Calculated properties

## Fe3B [Pnma]
r²SCAN results
near-Fermi-level density of states (DOS, window half-width ≈ 0.4 eV): 0.469 states/eV per atom
degree of spin polarisation around E_F: -38.70 %
highest spin moment of any atom: 2.736 μB

## W2Mo5C7 [P-6m2]
r²SCAN results
near-Fermi-level density of states (DOS, window half-width ≈ 0.4 eV): 0.196 states/eV per atom

## Zr4Ta4Se15S [P3m1]
LDA results
near-Fermi-level density of states (DOS, window half-width ≈ 0.4 eV): 0.391 states/eV per atom

## Nb3WMo4 [P4/mmm], Bi_W defect, 1 in every 4 substituted
GGA-PBEsol results
near-Fermi-level density of states (DOS, window half-width ≈ 0.4 eV): 0.680 states/eV per atom